[PBEsol on HSE06 geometries] wurtzite GaN in P6_3mc, #186, S–Mn defect pair (S(N)–Mn(Ga)), charge +1, spin 2, about Cs symmetry, nucleus: S with 3 Ga at 2.24 to 2.26 Å and 1 Mn at 2.34 Å, part of the defect, 2.34 Å from the atom with the most spin (remark: the isotropic part lacks core polarization): ³³S hfcc a_iso = 13.1 MHz, uniaxial hyperfine constant (A∥ − a)/2 of sulfur-33 = 1.34 MHz
[DD-PBE0 on HSE06 geometries] α-quartz SiO2 in P3221, S on O's site next to interstitial F, charge 0, spin 1/2, about C1 symmetry, nucleus: S with 1 Si at 2.09 Å, part of the defect and with the most spin (remark: the isotropic part lacks core polarization): ³³S hfcc a_iso = 21.8 MHz, uniaxial hyperfine constant (A∥ − a)/2 of sulfur-33 = 84.8 MHz